Calculated properties

Calculations on an O atom (bonded to 2 Si at 1.61 to 1.68 Å with an angle of 150°; 2.5 Å from the defect's centre; 0.1 Å into the Si0.75Ge0.25 from the interface) at interstitial H (charge +1; 1.0 Å into the Si0.75Ge0.25 from the interface) in a stack of SiO2 on Si0.75Ge0.25(001) biaxially strained to the Si lattice constant with HSE06 ΔSCF (remark: atoms' shifts narrowly missed their lab check; one small model of the interface; the alloy is an ordered stand-in; includes this model's interface dipole) yield a core-level O 1s binding-energy shift (relative to the mean line inside the amorphous SiO2 without the defect) of -0.24 eV.

Calculations on the gas-phase reaction SiBr3 → SiBr2 + Br with ωB97M(2)//PBE0-D3(BJ) yield a bond dissociation enthalpy at 298 K of 204.2 kJ/mol.

Calculations on a dangling bond of Si3≡C• type near the SiO2/4H-SiC(11-20) interface (0.8 Å into the 4H-SiC from interface 2, total charge 0, reaction: C• + H2 → C-H + H) with HISS (remark: one path at one site in one model; the same calculation in HSE06 missed its lab check) yield an energy of the initial state relative to the neutral dangling bond alone and H2 in the gas of 0.07 eV, an energy of the transition state relative to the neutral dangling bond alone and H2 in the gas of 1.06 eV, an energy of the final state relative to the neutral dangling bond alone and H2 in the gas of 0.25 eV and a reaction energy from separated reactants to separated products of 0.18 eV.

With r2SCAN molecular dynamics, we obtain for a recoiling O atom in Si2N2O (sinoite structure, axes c < b < a, bonded to 2 Si, 200-atom cell at 0 K, kicked about 3° off the line of one of its bonds, away from that neighbour, 29° from pointing at a bonded neighbour, 99° from the c axis, on a line that passes 0.5 Å from the N atom 2.7 Å ahead) (remark: this method missed its lab check in oxides; from the kinematics of one head-on collision with a free atom) a minimum Xe ion energy to give the threshold recoil (for any lasting damage) of 50.9 eV and a minimum electron energy to give the threshold recoil (for any lasting damage) of 128 keV.

With HSE06 on r2SCAN+rVV10 geometries, we obtain for Hf substituting for Zr at the 180° domain wall on (110) in ferroelectric orthorhombic (Pca2_1) Hf0.5Zr0.5O2 (with the tetragonal pattern reversed and the polar layers in register, cations ordered in planes that alternate along c, charge 0, defect at (0, 0.5, 0.5) of the non-polar parent's cell, one defect per 74 Å² of wall, wall moving with oxygen crossing the cation plane) (remark: not checked against measurements; depends on the cell's width) a barrier for the wall to step through the defect (easier direction) of 0.299 eV, a barrier for the wall to step through the defect (harder direction) of 0.302 eV, a highest overall climb for the wall to pass the defect (easier direction) of 0.299 eV, a highest overall climb for the wall to pass the defect (harder direction) of 0.302 eV and a barrier for the same area of wall without the defect of 0.283 eV.

With r2SCAN on HSE06 geometries, we obtain for Si_Hf in monoclinic hafnium oxide (charge -1, spin 1/2, about C1 symmetry, nucleus: Hf with 7 O at 2.03 to 2.24 Å, 3.46 Å from the atom with the most spin) a net spin on the atom (in its Voronoi cell) of 0.010 electrons.

With r2SCAN with HSE06 band edges, we obtain for Gd_Si in low quartz (silica) (remark: an unsure finite-size correction; the carriers may be the host's own; a charge may not be stable; the host's gap may be too narrow; the carriers probably lie mostly on the host's atoms; this method missed its lab check; 4f levels left out) a transition level above valence band (+2/+1) of 0.36 eV and a transition level below conduction band (+2/+1) of 7.43 eV.

With ωB97M-V//ωB97X-D3(BJ), we obtain for dissociative electron capture by gaseous SiHClBrI to give SiClBrI + H⁻ (remark: not checked against measurements) a thermochemical threshold energy at 0 K of 2.97 eV.

Calculations on an O atom (bonded to 1 In and 2 Ga at 1.81 to 2.06 Å) in a-InGaZnO4 model prepared by cooling at 3 K/ps (defect-free, quenched sample 2) with HSE06 on r2SCAN geometries (remark: such values missed their lab check; a learned potential made the glass) yield a quadrupole coupling C_Q of ¹⁷O of 5.07 MHz.

Calculations on the dipolar dissociation (DD) channel e⁻ + BCl2(AsH3) → Cl⁻ + [BCl(AsH3)]⁺ + e⁻ (gas phase) with ωB97M-V//ωB97X-D3(BJ) (remark: not checked against measurements) yield a thermochemical threshold energy at 0 K of 7.54 eV.

Calculations on gaseous MoBr with PBE0-D3(BJ) yield a Mo-Br distance (centre to ligand) of 2.434 Å, an intrinsic atomic orbital charge on the central Mo of 0.45 e and a Bader charge on the central Mo of 0.58 e.

Calculations on Cl interstitial at the (1/2)⟨110⟩ dislocation of 60° character in rhodium (#225) (Burgers vector 1/2⟨110⟩, line along ⟨110⟩, glide plane (111), one defect per 8.0 Å of line) with PBEsol (remark: the same calculation in r2SCAN missed its lab check in other metals) yield a binding energy to the dislocation (positive if they attract) of 2.75 eV.

With scalar-relativistic CCSD(T), we obtain for the Ne–Co pair (neutral atoms, isolated) (lowest electronic state found, relative to the separate atoms) (remark: not checked against measurements; less sure, as one determinant describes the pair poorly) an interaction energy (1.6 Å apart) of 3.034 eV and an interaction energy (1.8 Å apart) of 1.612 eV.

With LAK + Boltzmann transport with a constant relaxation time, we obtain for PdAl2 (Fm-3m) (r2SCAN structure) (remark: the same calculation in r2SCAN missed its lab check on Hall coefficients for a constant mean free path) an ordinary weak-field Hall coefficient at 295 K (negative if electron-like) of 0.707 ×10⁻¹⁰ m³/C.

Calculations on the reaction Al(dmap)(CH3)2* → Al(CH3)2* + dmap* on Al-terminated θ-CuAl2(001) (dmap: 1-dimethylamino-2-propoxide) with r2SCAN+rVV10//rev-vdW-DF2 (remark: the same calculation in rev-vdW-DF2 missed its lab check) yield an activation barrier from the adsorbed reactant of 0.81 eV and an energy of the transition state relative to the gas-phase reactant of -0.98 eV.

With HSE06 on r2SCAN geometries, we obtain for cleavage along the (110) plane of zinc selenide (#216) (cut between atomic planes 2.00 Å apart, with Zn and Se outermost on both sides) (remark: not checked against measurements) a relaxed work of separation (both faces together, in the 1×1 cell) of 0.723 J/m².

Calculations on the jump of one solute Cu atom into a neighboring Ir vacancy in Ir (Fm-3m) (2.72 Å jump with fractional vector 0, 0.5, 0.5) with RPBE + a wind-force scattering model (remark: the same calculation in r2SCAN missed its lab check; the calculated sign isn't robust; its sign is often wrong in transition metals) yield an electron-wind coefficient K, the wind's effective charge times the resistivity (negative if pushed along the electron flow) (current along the jump) of 5 μΩ cm.

With ωB97M-V//ωB97X-D3(BJ), we obtain for the gas-phase dissociation TaOF → TaF + O (remark: not checked against measurements; spin-contaminated) a bond dissociation energy at 0 K of 7.67 eV.

With PBEsol, we obtain for asymmetric Σ3 (44-5)/(-2-27) tilt boundary about [1-10] in face-centred cubic copper (remark: the same calculation in r2SCAN missed its lab check) a grain boundary energy of 0.704 J/m².

With PBEsol, we obtain for Nb2SnC MAX phase (P63/mmc) (remark: not checked against measurements) a Fermi surface area summed over both spins of 27.6 Å⁻², a mean Fermi velocity of 6.93 ×10⁵ m/s and a density of states at the Fermi level of 0.422 states/(eV atom).

With HSE06, we obtain for a vacancy of Al next to a vacancy of O in theta-Al2O3 (C2/m) (charge +2, spin 3/2, on the Al site with 4 O at a mean 1.77 Å and the O site with 3 Al at a mean 1.83 Å, about Cs symmetry, nucleus: O with 3 Al at 1.79 to 1.94 Å, 4.77 Å from the atom with the most spin, mean of 2 alike) (remark: the ground state is unsure) an isotropic ¹⁷O hyperfine coupling a of -13.3 MHz, an axial ¹⁷O hyperfine coupling b (A∥ = a + 2b) of -24.7 MHz, a quadrupole coupling eQVzz/h of ¹⁷O of -6.21 MHz, a field-gradient asymmetry η of 0.45, a net spin on the atom (in its Voronoi cell) of 0.451 electrons and a net s spin on the atom (in its PAW sphere) of 0.008 electrons.

Calculations on O-vacancy defect in an a-In-Zn-O film composition of In:Zn = 5:1 (atomic) (mean over 3 sites with 3 In + 1 Zn around the O site, Fermi level at the conduction band minimum, against ½O2) with HSE06 (remark: a learned potential made the glass; not checked against measurements) yield a formation energy (charge +2) of 1.66 eV.

Calculations on the P–Te pair (neutral atoms, isolated) (lowest electronic state found, head-on collision, by centre-of-mass energy) with scalar-relativistic PBE0 (remark: not checked against measurements) yield a distance of closest approach (at 1 eV) of 1.795 Å, a distance of closest approach (at 3 eV) of 1.727 Å, a distance of closest approach (at 10 eV) of 1.582 Å, a distance of closest approach (at 30 eV) of 1.372 Å, a distance of closest approach (at 100 eV) of 1.074 Å and a distance of closest approach (at 300 eV) of 0.812 Å.

With B2GP-PLYP-D3(BJ)//ωB97X-D3(BJ), we obtain for the reaction Cr(CO)5(g) + e⁻ → Cr(CO)4⁺(g) + CO(g) + 2e⁻ (remark: this method's mean absolute error is over its lab check's limit; a ground state's spin is unsure) a thermochemical threshold energy at 0 K of 9.73 eV.

With r2SCAN, we obtain for an O atom (bonded to 1 In and 4 Zn; 3.02 Å from the defect) at an O vacancy (charge 0; the missing O was bonded to 2 In and 2 Zn; nearest metals Zn at 1.5 Å, In at 1.9 Å, In at 2.4 Å, Zn at 2.6 Å and Zn at 3.0 Å) in amorphous In-Zn oxide (In:Zn = 1:3) (remark: not checked against measurements; a learned potential made the glass; it may ionize in a larger cell; includes a lasting rearrangement of the glass; with the core hole its sign may differ) an initial-state O 1s binding-energy shift (relative to its element's mean in the defect-free film) of -0.07 eV and an initial-state O 1s binding-energy shift (relative to the same atom without the defect) of 0.06 eV.

With HSE06 on r2SCAN geometries, we obtain for an In atom (bonded to 5 O at 2.03 to 2.27 Å) (the higher in coupling of 2 such) in amorphous In-Ga-Zn oxide (In:Ga:Zn = 1:4:1) (defect-free, quenched sample 2) (remark: such values missed their lab check, which had only other elements; a learned potential made the glass) a quadrupole coupling C_Q of ¹¹⁵In of -283 MHz.

Calculations on an O atom (bonded to 1 In, 1 Ga and 1 Zn; 3.53 Å from the defect) at an O vacancy holding one H (charge -1; as H on metal; the missing O was bonded to 1 In, 1 Ga and 1 Zn; nearest metals In at 2.2 Å, In at 2.6 Å, Ga at 3.3 Å, Zn at 3.6 Å and Ga at 3.8 Å) in a-In–Ga–Zn–O with cation ratio In:Ga:Zn = 2:1:1 with HSE06 on r2SCAN geometries (remark: such values missed their lab check; a learned potential made the glass; it may ionize in a larger cell; metals trap two of the electrons, and in HSE06 such forms are almost never as stable as charge +1; includes a lasting rearrangement of the glass) yield a quadrupole coupling C_Q of ¹⁷O of 4.51 MHz.

With LDA, we obtain for Co substituting for Ni at the Σ3 (112)[1-10] symmetric tilt grain boundary in CsCl-type NiAl (1.24 solute atoms per nm²) (remark: the solute's site lies off the boundary plane; the functionals differ on the solute's moment) a magnetic moment of the Co solute of 0.00 μB.

Calculations on wurtzite AlN with La on 16.7% of the cation sites ((0001) film at -1% biaxial strain, one quasi-random Al40La8N48 cell) with r2SCAN+rVV10 yield a volume per cation site of 23.36 Å³, a c/a ratio of 1.627, a mean internal parameter u of 0.3795 and a mean in-plane stress (positive if tensile) of -3.6 GPa.

Calculations on a Cu atom (in C10H14CuO4; bonded to O and C, and to 3 Mo of the surface) of the adsorbed product of the step Cu(acac)2 → Cu(acac)* + acac* on bare Mo(110) (coverage 0.89 per nm²) with PBEsol ΔSCF on r2SCAN+rVV10 geometries (remark: its lab check passed, but had no case like this; its calibration, in a metal, may not carry over; the product may have lower forms; less sure for a transition metal in a compound) yield a core-level Cu 2p3/2 binding energy (from the Fermi level, calibrated to one measured line) of 932.71 eV.

Calculations on Co_Si in diamond cubic silicon (#227) (with the pure elements as reservoirs) with r2SCAN with HSE06 band edges (remark: not checked against measurements) yield a formation energy with Fermi level in mid gap of 1.97 eV and a most stable charge with Fermi level in mid gap of 0.00 e.

Calculations on As on O's site in alpha-Ga2O3 (R-3c) (charge -1, no free-carrier scattering, 1e20 defects/cm³, averaged over directions) with HSE06 (partly with r2SCAN force constants) + T-matrix and Boltzmann transport (remark: the same calculation in r2SCAN missed its lab check on dopants that give free carriers; the defect's scattering is probably a little low) yield a lattice thermal conductivity at 300 K (with only the defect's force-constant change) of 10.3 W/(m K).